Q: What does HSE06-D3(BJ)//r2SCAN+rVV10 give for the reaction Hf* + F* + Hacnac(g) → Hf(acnac)* + HF(g) (acnac = 4-iminopent-2-en-2-olate) at a top Hf atom (originally bonded to already come out onto the surface, 6.3 Å from its site, and has 6 F) on fluorinated ($\bar{1}$11) facet of m-HfO$_{2}$ carrying 18.3 F per square nanometre (in a rebuilt form of the surface, 1.31 nm² cell) (remark: not checked against measurements; the surface has many rebuilt forms, and lower ones may exist; the surface is metastable, as it has a lower form)?
A: The reaction energy for uptake of the ligand is -0.81 eV.

Q: What does RPBE//r2SCAN+rVV10 give for the reaction Al* + F* + CH4(g) → Al(CH3)* + HF(g) at a top Al atom (originally bonded to 3 O and 3 F) on fluorinated α-phase Al$_{2}$O$_{3}$(0001) with 15.3 F per square nanometre (1.37 nm² cell) (remark: not checked against measurements)?
A: The reaction energy for uptake of the ligand is 3.03 eV.